Calculated properties

- the reaction [CH3][N]1[SiH]2[N]([CH3])[C]12[CH3]* → cyclo[C(CH3)(NCH3)N(CH3)SiH]* on Ir(111): RPBE//rev-vdW-DF2 (remark: it probably has a faster way to split; further bonds break past the saddle; the top lies below the separated reactants or products) transition-state energy relative to the gas-phase reactant -1.64 eV